1. amorphous Si3N4 with 4.3 NH2 and 4.3 NH per nm², carrying the product of Mo(CO)6 → Mo(CO)5* + CO, reaction Mo(CO)5* + H2 → Mo(CO)4(H2)* + CO, 1.16 nm² cell: rev-vdW-DF2//r2SCAN+rVV10 (remark: not checked against measurements; its edge-sharing tetrahedra may be unusually reactive; one patch of a glass that a learned potential made; the slab has a lower form) adsorbed-product state energy with respect to the isolated reactants 0.90 eV, energy of the separated products relative to the separated reactants 1.11 eV, by-product desorption energy 0.21 eV
2. α-Ga2O3 (R-3c), interstitial Mg: DD-RSH-CAM (remark: a further charge may be stable; a lower state may be missing; this method missed its lab check) highest stable charge state 2 e, lowest thermodynamically stable charge state 0.00 e
3. amorphous oxide of In and Zn in the atomic ratio 1:1, O atom (bonded to 4 Zn; 2.98 Å from the defect) at an O vacancy (charge +2; the missing O was bonded to 2 In and 2 Zn; nearest metals Zn at 2.3 Å, In at 2.5 Å, In at 2.7 Å, Zn at 3.1 Å and Zn at 3.2 Å): r²SCAN (remark: not checked against measurements; a learned potential made the glass; without the cell's charged background, about 0.2 eV higher per unit of positive charge; with the core hole its sign may differ) initial-state oxygen 1s core-electron binding energy minus its mean value in the film without defects 0.66 eV, initial-state O 1s core-level shift (CLS) from the same atom's binding energy in the pristine structure 0.27 eV
4. gas-phase reaction CH3CH2OH + cyclo[OSiH2OSiH2] → CH3CH2OSiH2OSiH2OH, second reactant: a molecular model of a siloxane ring of two Si; surface modeled: silica: transition-state theory with Eckart tunneling on PW6B95-D3(BJ)//ωB97X-D3(BJ) (remark: not checked against measurements) log₁₀[k∞(100 °C)/(cm³ molec⁻¹ s⁻¹)] -18.0, log₁₀[k∞(200 °C)/(cm³ molec⁻¹ s⁻¹)] -17.3, log₁₀[k∞(300 °C)/(cm³ molec⁻¹ s⁻¹)] -16.8, log₁₀[k∞(400 °C)/(cm³ molec⁻¹ s⁻¹)] -16.4
5. a-InGaZnO4 (cooling rate 270 K/ps), In atom (bonded to 5 O at 2.02 to 2.23 Å), defect-free, quenched sample 4: r²SCAN (remark: such values missed their lab check, which had only other elements; a learned potential made the glass; the sign means little, as η is near 1) indium-115 quadrupolar coupling C_Q -197 MHz, asymmetry parameter η of the electric field gradient tensor 0.97
6. wurtzite AlN doped with 4.17% B on the cation sites, (0001) film at -1% biaxial strain, one quasi-random Al46B2N48 cell: r²SCAN (remark: the same calculation in r2SCAN+rVV10 missed its lab check) high-frequency dielectric constant perpendicular to the c axis 4.19, optical dielectric constant along the c-axis 4.40
7. Co (P63/mmc), brittle cleavage along a (0001) sheet of Zr solutes occupying Co lattice sites, 4.78 Zr per nm² or 1 per 4 primitive cells of the plane, neutral cell, cut between atomic planes 1.98 Å apart: GGA-PBEsol (remark: this method missed its lab check) change in relaxed ideal work of fracture per Zr atom (energy at the new surface minus that in the bulk, negative if embrittling) -1.20 eV, relative change in relaxed cleavage energy compared with the pristine crystal -18.2 %
8. zinc-blende InP (F-43m), V on In's site, neutral, 2 unpaired electrons: HSE06 (partly with r2SCAN force constants) + T-matrix and Boltzmann transport (remark: the same calculation in r2SCAN missed its lab check; leaves out scattering by the defect's spin or reorientation) phononic thermal conductivity at 300 K with 1 × 10¹⁷ defects per cubic centimeter 71.6 W/m·K, κ_lat(300 K) at a defect concentration of 1×10¹⁸ cm⁻³ 70.6 W/m·K, lattice thermal conductivity at 300 K for a defect concentration of 1 × 10¹⁹ cm⁻³ 63.3 W/m·K, κ_latt(300 K) at a defect concentration of 1×10²⁰ cm⁻³ 37.3 W/m·K, phonon heat conductivity for 1 × 10²¹ defects per cubic centimeter at 300 K 15.2 W/m·K